DFT results

Calculations on the 9 O atoms (those within 4 Å of the defect) at an O vacancy (charge +2; the missing O was bonded to 4 In; nearest metals In at 2.1 Å, In at 2.3 Å, In at 2.3 Å, In at 2.6 Å and Zn at 3.0 Å) in a-InZnO (In:Zn = 1:1) with r²SCAN (remark: not checked against measurements; a learned potential made the glass; without the cell's charged background, about 0.2 eV higher per unit of positive charge) yield a mean initial-state O 1s binding-energy shift (relative to the same atoms without the defect) of -0.07 eV. Calculations on O interstitial defect in amorphous InGaZnO4 (peroxo site, q = 0 geometry: d(O–Ga) = 1.91 Å, d(O–In) = 2.63 Å, d(O′–In) = 2.17 and 2.24 Å, EF = EC, vs. ½O2) with r²SCAN (remark: a learned potential made the glass; not checked against measurements, and a related check on crystals missed; one site in one model) yield a formation energy (charge 0) of 0.45 eV. With r²SCAN+rVV10, we obtain for an unsupported 5-cation-layer (111) slab cleaved from ferroelectric o-Hf0.5Zr0.5O2 (Pca21) (P along c, Hf and Zr ordered on alternate planes, F⁻ adsorption on the positive side and F-for-O substitution on the negative side, 2 of each per 45 Å²) (remark: not checked against measurements; it may have no barrier to the lower form; only metastable) a mean bond length of O bound to 3 cations (at the polarization's negative face) of 2.15 Å, a mean Bader charge of O bound to 3 cations (at the polarization's negative face) of -1.33 e, a mean bond length of O bound to 4 cations (at the polarization's negative face) of 2.18 Å and a mean Bader charge of O bound to 4 cations (at the polarization's negative face) of -1.33 e. Calculations on an isolated pair of neutral H and Li atoms (lowest electronic state found, classical scattering by the repulsive part of the potential, by centre-of-mass energy) with scalar-relativistic ωB97M-V (remark: not checked against measurements) yield a momentum-transfer cross section (at 100 eV) of 0.213 Å² and a momentum-transfer cross section (at 300 eV) of 0.0568 Å². With r²SCAN+rVV10, we obtain for one Li adatom on free-standing monolayer 1H-MoS2 with a 21.8° pentagon/heptagon tilt grain boundary (Mo-Mo bonded) (remark: this method missed its lab check) a binding energy (at its deepest site, against the free atom, positive if bound) of 3.31 eV, an energy relative to the free atom (at the transition state for passing through) of -1.21 eV, an energy relative to bulk Li (at its deepest site) of -1.69 eV, an energy relative to bulk Li (at the transition state for passing through) of 0.41 eV, an energy relative to an adatom on the pristine sheet (at its deepest site) of -1.40 eV and an energy relative to an adatom on the pristine sheet (at the transition state for passing through) of 0.69 eV. With HSE06, we obtain for N on O's site in amorphous In-Ga-Zn oxide (In:Ga:Zn = 2:1:2) (at an O site originally bonded to Ga at 1.90 Å, Zn at 2.05 Å, Zn at 2.05 Å, Zn at 2.05 Å, Fermi level at the conduction band minimum, against ½N2 and ½O2) (remark: a learned potential made the glass; not checked against measurements, and a related check on crystals missed; a single hole may be bound too weakly; one site in one model) a formation energy (charge 0) of 4.56 eV. Calculations on Ir(CO)_ads → Ir_ads + CO_ads on iridium (211) with rev-vdW-DF2 yield a Ir-C distance in the transition state (breaking bond) of 2.41 Å, a magnitude of the transition state's imaginary frequency (rigid slab) of 192 cm-1, a net Bader charge on the adsorbate in the transition state of -0.21 e and a zero-point correction to the forward barrier of -0.03 eV. Calculations on an isolated Ca adatom on R-3m-phase CaSi2(0001) with Si surface termination (without reconstruction, thermodynamically most stable termination) with r²SCAN (remark: not checked against measurements; this ideal face wouldn't be stable in equilibrium) yield a Vineyard attempt frequency of 3.5 THz and a magnitude of the saddle's imaginary frequency of 2.7 THz. With PBE0-D3(BJ), we obtain for the gas-phase reaction MoO2I2 + SiH4 → MoO2HI + SiH3I (remark: not checked against measurements) a reaction enthalpy at 298 K of 64.3 kJ/mol and a reaction entropy at 298 K and 1 bar of 27 J/(mol K). With B2GP-PLYP-D3(BJ)//ωB97X-D3(BJ), we obtain for the electron-induced heterolytic cleavage AuCl(N2) → Au(N2)⁺ + Cl⁻ with isomerization of the cation in the gas phase (remark: not checked against measurements) a thermochemical threshold energy at 0 K of 8.70 eV. Calculations on C on Se's site in free-standing monolayer 1T-ZrSe2 with r²SCAN+rVV10 with spin–orbit coupling (remark: depends on the cell's size; one charge is never the lowest in HSE06 (negative U); such values missed their lab check) yield a transition level above valence band (0/-1) of 0.15 eV, a transition level below conduction band (0/-1) of 0.54 eV and a transition level relative to the vacuum level (0/-1) of -5.68 eV. With HSE06, we obtain for titanium at the silicon position in 4H-SiC (P6_3mc) (4H polytype, charge -1, spin 1/2, on the quasi-cubic site of Si, about C1 symmetry, nucleus: Si with 4 C at 1.84 to 1.90 Å, 3.18 Å from the atom with the most spin, the higher in isotropic coupling's size of 2 such) (remark: not fully relaxed; sensitive to the k-mesh; rough, as it's sensitive to the k-mesh; the isotropic part lacks core polarization) a principal ²⁹Si hyperfine value (smallest in size) of -36.9 MHz, a principal ²⁹Si hyperfine value (middle in size) of -37.1 MHz and a principal ²⁹Si hyperfine value (largest in size) of -41.4 MHz. Calculations on the gas-phase reaction NCl3 → NCl2 + Cl with CCSD(T)//PBE0-D3(BJ) (remark: not checked against measurements) yield a bond dissociation enthalpy at 298 K of 143.5 kJ/mol. With ωB97M-V/SMD//B3LYP-D4, we obtain for the fourth transition state in the aqueous cleavage of the Si-N bond of Si(NH2)3-N(SiH3)2 (a cluster model of silicon nitride) by water (helped by H2SO4) (3 further explicit waters, etchant at 1 mol/L, its parts already together, associative path; at this point: Si-N breaks) a Si-N Wiberg bond order (bond to the leaving group) of 0.20, an intrinsic atomic orbital charge on the central Si of 1.79 e and an intrinsic atomic orbital charge on the leaving N of -1.14 e. Calculations on (110) cleavage through a layer of substitutional Ni on Fe sites in Fe (Im-3m) (nickel sheet concentration 4.55/nm², equivalent to 1 in every 4 primitive planar cells, neutral supercell, split at an interlayer distance of 1.97 Å) with r²SCAN on rescaled PBEsol geometries (remark: the same calculation in PBEsol missed its lab check) yield a change in the relaxed work of separation per Ni atom (its segregation energy from the crystal to the new surface, negative if it embrittles) of -0.23 eV and a relative change in the relaxed work of separation (from the pure crystal's) of -3.2 %. With transition-state theory on rev-vdW-DF2//r²SCAN+rVV10, we obtain for the reaction Ru(EtCp)2 → Ru(EtCp)* + EtCp* (Ru(EtCp)2 = bis(ethylcyclopentadienyl)ruthenium) at a full inhibitor layer of pyrrole (bound by pyrrole → C4H4N* + ½ H2; 4.0 per nm²) on pristine Cu(111) (lateral cell area 1.48 nm², under 10 Pa of gas) (remark: not checked against measurements; from a constrained structure, not a true saddle; the inhibitors move aside, over an unknown barrier; with estimated vibrations) a log10 of the rate constant of the reaction from the adsorbed state in s⁻¹ (250 °C) of -24.0. Calculations on the reaction [C6H6N]* + Mo(PhEt)2 → [C6H6N]Mo(PhEt)* + PhEt (Mo(PhEt)2 = bis(ethylbenzene)molybdenum) at a full inhibitor layer of aniline (bound by aniline + OH* → C6H6N* + H2O; 4.5 per nm²), less one molecule per cell, on a-Al2O3 (7.2 OH/nm²) (lateral cell area 1.11 nm², under 10 Pa of gas) with transition-state theory on HSE06-D3(BJ)//r²SCAN+rVV10 (remark: not checked against measurements; from a constrained structure, not a true saddle; one patch of a glass that a learned potential made; the constraint may raise the top; the slab has a lower form; with estimated vibrations) yield a log10 of the net rate per site in s⁻¹, ignoring competing reactions (150 °C) of -39.7, a log10 of the net rate per site in s⁻¹, ignoring competing reactions (250 °C) of -32.5 and a log10 of the net rate per site in s⁻¹, ignoring competing reactions (350 °C) of -27.7. Calculations on antipolar Pbca HfO2 co-doped with 12.5% Sc on the cation sublattice and 6.25% F on the anion sublattice (stress-free, Hf28Sc4O60F4 SQS supercell, one configuration) with LDA (remark: not checked against measurements) yield a shortest edge of the pseudocubic cell of 4.948 Å, a middle edge of the pseudocubic cell of 5.012 Å and a longest edge of the pseudocubic cell of 5.169 Å. Calculations on a single hafnium solute atom on a substitutional site 3.0 Å below the (10-10) surface of ruthenium with RPBE on rescaled rev-vdW-DF2 geometries (remark: the same calculation in rev-vdW-DF2 missed its lab check on pure metals) yield a substitution energy (Hf taken from solid Hf, Ru returned to solid Ru) of -0.88 eV and a segregation energy (from the like site 4.6 Å deep, negative if this site is favored) of -0.22 eV. Calculations on the gas-phase dissociative ionization e⁻ + SiHMeCl → SiHMe + Cl⁺ + 2 e⁻ with PBE0-D3(BJ)//ωB97X-D3(BJ) (remark: not checked against measurements) yield a thermochemical threshold energy at 0 K of 16.91 eV. Calculations on the (111) face of PtSi (Pnma) (outer planes as cut: Si/Pt/Pt/Si at depths of 0.0/0.8/1.1/1.9 Å, axes: 5.7 × 3.6 × 6.0 Å) with RPBE//rev-vdW-DF2 (remark: not checked against measurements; the surface reconstructs far from this termination) yield a work function of 4.77 eV. In the lab, PtSi (Pnma) shows a work function of 4.97 eV. Calculations on the reaction [C2H3O2]* + Hf(OtBu)4 → OtBu* + [C2H3O2]Hf(OtBu)3* (Hf(OtBu)4 = tetrakis(tert-butoxo)hafnium) at a full inhibitor layer of acetic acid (bound by AcOH + OH* → C2H3O2* + H2O; 6.7 per nm²) on a-HfO2 (6.7 OH/nm²) (lateral cell area 1.19 nm², under 10 Pa of gas) with transition-state theory on ωB97M-V//r²SCAN+rVV10 (remark: not checked against measurements; crowded by its periodic images; from a constrained structure, not a true saddle; one patch of a glass that a learned potential made; other bonds change too; with estimated vibrations) yield a Arrhenius activation energy of the reaction from the adsorbed state (250 °C) of 2.13 eV, a log10 of the rate constant of the reaction from the adsorbed state in s⁻¹ (250 °C) of -7.4 and a log10 of the forward rate per site in s⁻¹, ignoring the reverse reaction (250 °C) of -14.5. With PBE0-D3(BJ)/SMD//B3LYP-D4, we obtain for the aqueous cleavage of the Ga-N bond of Ga(OH)2(H2O)-NHGa(OH)2(H2O) (a cluster model of GaN) by HF (3 further explicit waters, etchant at 1 mol/L, a path on which the metal first binds the new group) (remark: this method missed its lab check; includes the metal's uptake of water; the metal may hold too few waters; forms with a further bridge, which can be much lower, were left out) a Gibbs energy of the reactant complex relative to the separated reactants (25 °C) of -10.7 kJ/mol, a Gibbs energy of the first transition state relative to the separated reactants (Ga-F forms and H transfer, 25 °C) of 8.2 kJ/mol, a Gibbs energy of the intermediate relative to the separated reactants (with the bond whole and a new group other than water on the metal, 25 °C) of -23.1 kJ/mol, a Gibbs energy of the second transition state relative to the separated reactants (Ga-N breaks, 25 °C) of 22.3 kJ/mol and a Gibbs energy of the product complex relative to the separated reactants (25 °C) of -44.6 kJ/mol. Calculations on Zr on Mo's site in free-standing monolayer 2H-MoTe2 with rev-vdW-DF2 (remark: such values missed their lab check) yield a transition level above valence band (-1/-2) of 1.04 eV, a transition level below conduction band (-1/-2) of 0.07 eV and a transition level relative to the vacuum level (-1/-2) of -4.04 eV.